Simulation summary

Compound & Symmetry & Functional & Result \\
\hline
LiSiBO4 & R3 & r2SCAN meta-GGA & ε∞ (r2SCAN) 2.64 \\
intermetallic EuPdGa & Pnma & r2SCAN meta-GGA & rigidity modulus 16 GPa; E-modulus 44 GPa \\
intermetallic Y2Cu17 & R-3m & r2SCAN meta-GGA & crystallographic density Dx 8.20 g/cm^3; cohesion energy 4.03 eV/atom; electronic DOS g(EF) 0.44 per eV per atom \\
Zn3Rb2GeAs4 & C222 & r²SCAN+rVV10 & net spin moment 0.0 Bohr magnetons per atom \\